First-principles data

compound & symmetry & case & functional & remark & relative energy E$_{rel}$ (reference: Aem2 ordering) [meV/atom] \\
\hline
SnSTe & Pm & Pm ordering, 43% unlike pairs & MACE-MPA-0 (machine-learned potential) & doubtful: it includes the strain energy of another functional's geometry & -3.061 \\